| formula | system | method | remark | result |
|---|---|---|---|---|
| monoclinic (P21/c) Hf0.25Zr0.75O2 with Ba on 3.12% of the cation sites and compensating vacancies on 1.56% of the O sites | stress-free, one quasi-random Zr24Hf7BaO63 cell | r²SCAN | - | mean static permittivity (at fixed strain) 20.0; lowest principal static permittivity (at fixed strain) 16.5; middle principal static permittivity (at fixed strain) 21.3; highest principal static permittivity (at fixed strain) 22.1 |
| Sc-Mo co-doped m-Hf$_{0.5}$Zr$_{0.5}$O$_2$ (P21/c), 12.5 cat% Sc and 6.25 cat% Mo | unstressed, disorder represented by a single Hf$_{13}$Zr$_{13}$Sc$_4$Mo$_2$O$_{64}$ quasirandom cell | r²SCAN+rVV10 | - | mean static permittivity (at fixed strain) 20.0; lowest principal static permittivity (at fixed strain) 16.0; middle principal static permittivity (at fixed strain) 20.9; highest principal static permittivity (at fixed strain) 23.1 |
| polar Pca2₁ phase of HfO$_2$ with 12.5 cat.% La and compensating vacancies on 3.12% of O sites, the La filling adjacent cation planes perpendicular to b in turn | Hf$_{28}$La$_4$O$_{62}$ cell at its equilibrium lattice parameters | HSE06 | - | mean static permittivity (at fixed strain) 23.5; static permittivity along the long axis a (at fixed strain) 21.3; static permittivity along b (at fixed strain) 23.2; static permittivity along the polar axis c (at fixed strain) 26.0 |
| polar orthorhombic (Pca21) Hf$_{0.75}$Zr$_{0.25}$O$_2$ with Si on 6.25% of the cation sites | unstressed, disorder represented by a single Hf$_{23}$Zr$_7$Si$_2$O$_{64}$ quasirandom cell | LDA | - | mean static permittivity (at fixed strain) 24.7; static permittivity along the long axis a (at fixed strain) 19.4; static permittivity along b (at fixed strain) 27.8; static permittivity along the polar axis c (at fixed strain) 26.9 |
| C-doped tetragonal (P42/nmc) Hf$_{0.5}$Zr$_{0.5}$O$_2$ with C on 3.12% of anion sites and charge-compensating O vacancies on 3.12% of O sites | unstressed, disorder represented by a single Hf$_{16}$Zr$_{16}$C$_2$O$_{60}$ quasirandom cell | HSE06 | the same calculation in r2SCAN+rVV10 missed its lab check; the tetragonal cell is distorted, and is tetragonal only on average | mean static permittivity (at fixed strain) 42.1; lowest principal static permittivity (at fixed strain) 21.0; middle principal static permittivity (at fixed strain) 38.6; highest principal static permittivity (at fixed strain) 66.7 |
| polar Pca2₁ Hf$_{0.25}$Zr$_{0.75}$O$_2$ containing Ga on 6.25% of cation sites together with compensating O-site vacancies on 1.56% of O sites | unstressed, disorder represented by a single Zr$_{23}$Hf$_7$Ga$_2$O$_{63}$ quasirandom cell | r²SCAN | - | mean static permittivity (at fixed strain) 27.4; static permittivity along the long axis a (at fixed strain) 21.1; static permittivity along b (at fixed strain) 28.0; static permittivity along the polar axis c (at fixed strain) 33.1 |
| (111) superlattice composed of the perovskites BaTiO$_3$ and BaZrO$_3$ | 3 and 1 cation planes in turn, stress-free, space group Cm, pseudocubic axes a ≤ b ≤ c, single domain at 0 K and fixed strain | r²SCAN+rVV10 with PBEsol's Born charges and ε∞ | this method missed its lab check; functionals give different space groups; the cell is polar, so this may be a frozen ferroelectric's response | mean static permittivity 102; static permittivity normal to the layers 91.0; static permittivity along a 125; static permittivity along b 125; static permittivity along c 55.5 |
| Ca/Mo co-doped tetragonal ZrO$_2$ (P42/nmc) with 6.25% Ca and 6.25% Mo on the cation sites | unstressed, disorder represented by a single Zr$_{28}$Ca$_2$Mo$_2$O$_{64}$ quasirandom cell | r²SCAN+rVV10 | this method missed its lab check | mean static permittivity (at fixed strain) 37.1; lowest principal static permittivity (at fixed strain) 22.8; middle principal static permittivity (at fixed strain) 42.3; highest principal static permittivity (at fixed strain) 46.2 |